DFT results

With SevenNet-l3i5 (machine-learned potential), we obtain for Ta2TiCN2 [Cm] (remark: without LO-TO splitting) a highest zone-center phonon of 724 cm⁻¹.
With PBEsol, we obtain for WZrN₂ [P6̄, No. 174] a formation energy of -1.08 eV per atom.